First-principles data

PBE predicts that monoclinic Zr6CN5 (space group C2/m) (biaxial ε∥ = +1%, (010) plane) has a longest distance from C to its first shell of neighbours of 2.313 Å and a strain normal to the (010) plane of -0.385 %. PBE predicts that orthorhombic Ta2NbCN2 (space group Imm2) (biaxial ε∥ = +1%, (001) plane) has a longest distance from C to its first shell of neighbours of 2.211 Å and a strain normal to the (001) plane of -0.721 %. r²SCAN gives monoclinic Ti4CN3 (space group C2/m) (biaxial ε∥ = +0.75%, (001) plane) a longest distance from C to its first shell of neighbours of 2.132 Å and a strain normal to the (001) plane of -0.385 %. PBE gives monoclinic BaNCTeCl (space group P21/m) (biaxial ε∥ = +1.2%, (100) plane) a longest distance from C to its first shell of neighbours of 1.184 Å and a strain normal to the (100) plane of -0.795 %. PBE predicts that orthorhombic Ta5NbC6 (space group Pmmm) (biaxial ε∥ = -1.5%, (001) plane) has a longest distance from C to its first shell of neighbours of 2.244 Å and a strain normal to the (001) plane of 0.879 %. PBEsol predicts that monoclinic SrC2N2Se2 (space group C2/c) (-2.4% uniaxial deformation along [001]) has a longest distance from C to its first shell of neighbours of 1.188 Å and a mean transverse strain of 0.525 %. PBEsol gives orthorhombic WC (space group Cmcm) (-2.4% uniaxial deformation along [100]) a longest distance from C to its first shell of neighbours of 2.190 Å and a mean transverse strain of 0.970 %. r²SCAN predicts that monoclinic Sn2Si4C3Ge3 (space group Cm) (biaxial ε∥ = -2.4%, (010) plane) has a longest distance from C to its first shell of neighbours of 2.244 Å and a strain normal to the (010) plane of 1.373 %. r²SCAN predicts that SrNb2C2 (space group P2/m) (+1% biaxial strain in the (010) plane) has a longest distance from C to its first shell of neighbours of 2.175 Å and a strain normal to the (010) plane of -0.574 %. PBE gives SnSi5C6 (space group Cm) (-0.75% uniaxial strain along [001]) a longest distance from C to its first shell of neighbours of 2.147 Å and a mean transverse strain of 0.083 %.